Simulation summary

[r²SCAN+rVV10] hydroxylated wurtzite ZnO(0001), with 5.6 bridging OH per nm², Ta atom (in C8H24N4Ta; bonded to 4 N, and to 2 O of the surface) of the adsorbed product of the step O-H* + Ta(NMe2)5 → O-Ta(NMe2)4* + HNMe2, coverage 0.92 per nm² (remark: the slab has an unscreened polarization field; the product may have lower forms): d_min(Ta–N) = 2.03 Å, distance from Ta to its farthest bonded N neighbor = 2.38 Å, length of the shortest bond from tantalum to surface oxygen = 1.86 Å, longest adsorbate–surface Ta–O bond = 2.13 Å, z − z(top heavy atom of the adsorbate-free surface) = 1.9 Å
[r²SCAN+rVV10] adsorbate-free cubic-phase TaN(100) with structural distortion, surface Ta atom (bonded to 5 N, and to O of the adsorbate; 0.7 Å below the adsorbate-free surface's top heavy atom; one of 2 alike) beside intact adsorbed W(CO)6, 0.65 nm⁻² coverage (remark: the thin slab distorts; the surface is metastable, as it has a lower form; a lower magnetic state wasn't used): d_min(Ta–N) = 2.14 Å, distance from Ta to its farthest bonded N neighbor = 2.30 Å, substrate–adsorbate bond distance d(Ta–O) = 2.28 Å